crystal & space group & case & theory & remark & surface energy per unit area [J m⁻²] \\
\hline
TiMoSi$_2$ & No. 31 & (100) face, 7.9 Å film & GGA-PBE & - & 1.92 \\
SnGeSeTe & No. 8 & (010) face, 8.4 Å film & GGA-PBE & doubtful: it includes the strain energy of another functional's geometry & 0.13 \\